DFT results

We ran DFT (LDA) on Ba2O8Si2Ti (P4bm, #100) and found that its theoretical smallest valence-to-conduction band gap at the same k-point is 4.058 eV.

We ran DFT-PBE on AlMg (R-3m, #166) and found that its D(E) averaged from about 0.2 eV below to about 0.2 eV above E_F is 0.386 states/eV per atom and its mean Fermi velocity ⟨v_F⟩ is 12.85 10⁵ m/s.

We ran DFT-PBEsol on lithium niobite (P63/mmc, #194) (+1% biaxial strain in the (11-20) plane, other dimensions held) (remark: without LO-TO splitting) and found that its highest optical phonon frequency at Γ is 694 cm^-1.

We ran DFT-r2SCAN on Ag4Bi (Ccce, #68) (at 1 GPa) and found that its longest Ag bond length in the first coordination shell is 2.947 angstrom and its relative volume change is -1.272 %.

We ran PBE+D3(BJ) on zinc-blende germanium carbide and found that its volume per atom is 12 Å³/atom.

When HfWTi2O8 (Cm) (+4.5% uniaxial strain along [010]) is calculated with DFT-r2SCAN, the a is 12.08 angstrom, the b lattice parameter is 4.110 angstrom, the c lattice constant is 6.583 angstrom, the theoretical density is 6.196 g/cm³, the mean nearest-neighbour (NN) spacing is 1.911 angstrom and the shortest O–neighbor distance in the first coordination shell is 1.759 angstrom.

When orthorhombic lanthanum dititanate (Cmc21, #36) (-2.25% biaxial strain in the (001) plane) is calculated with DFT-r2SCAN, the theoretical band gap E_g is 3.6 eV. When unstrained La2Ti2O7 (monoclinic perovskite, P21) is measured, the band gap is 3.8 eV.

When In2Sb2S3Te3 (Cm) is calculated with PBE+D3(BJ) (remark: doubtful: the gap is so narrow that the bands may be crossed or inverted), the theoretical smallest valence-to-conduction band gap at the same k-point is 0.143 eV.